DFT results

tetragonal VSrO3 (I4/mcm) by r²SCAN+U -> formation enthalpy -3.0 eV/atom
CrVMo2O6 (R3) by r²SCAN+U+rVV10 -> formation enthalpy -2.2 eV/atom
monoclinic TlCsO2 (C2/c) by r2SCAN meta-GGA -> formation enthalpy -1.1 eV/atom
trigonal IrLaI (P-3m1) by r²SCAN+rVV10 -> formation enthalpy -1.3 eV/atom
inverse perovskite InSc3C by DFT (PBE) -> formation enthalpy -0.7 eV/atom
tetragonal Pt5CoP (P4/mmm) by r2SCAN meta-GGA -> formation enthalpy -0.2 eV/atom
Ca2MnFeO5 (Pmc21) by r2SCAN meta-GGA -> formation enthalpy -2.5 eV/atom
tetragonal W4TaSiB2 (I4/mcm) by DFT (PBE) -> formation enthalpy -0.3 eV/atom
A15 Mo3Os (Pm-3n) by DFT (PBE) -> formation enthalpy 0.0 eV/atom
tetragonal PtCs2I4 (P4/mmm) by r2SCAN meta-GGA -> formation enthalpy -1.1 eV/atom
tetragonal Sn2TlCl5 (I4/mcm) by r²SCAN+rVV10 -> formation enthalpy -1.2 eV/atom
tetragonal Rh6SrAs4 (I4mm) by r2SCAN meta-GGA -> formation enthalpy -0.5 eV/atom
tetragonal Cs2GeBr2Cl2 (I4/mmm) by r2SCAN meta-GGA -> formation enthalpy -1.6 eV/atom
rhombohedral LuLiO2 (R-3m) by HSE06 hybrid DFT -> formation enthalpy -2.9 eV/atom
tetragonal BiZnThN (P4/nmm) by r2SCAN meta-GGA -> formation enthalpy -1.1 eV/atom
Mn2IrIn (P4/mmm) by r2SCAN meta-GGA -> formation enthalpy -0.3 eV/atom